Computed values

According to PET-MAD-S 1.6 (machine-learned potential), tetragonal TaIrGe in P-42m, no. 111 has a bulk modulus of 175 GPa.